## interstitial H near the interface of SiO2 on relaxed Si0.25Ge0.75(001), 1.5 Å into the amorphous SiO2 from interface 2, bonded to 1 O at charge +1, bonded to 1 Si at charge -1
HISS results
remark: one site in one model; the H stays a proton, with its electrons on the stack's own atoms; the same calculation in HSE06 missed its lab check
energy of the +1/0 transition level relative to the valence-band edge of Si0.25Ge0.75: 0.50 eV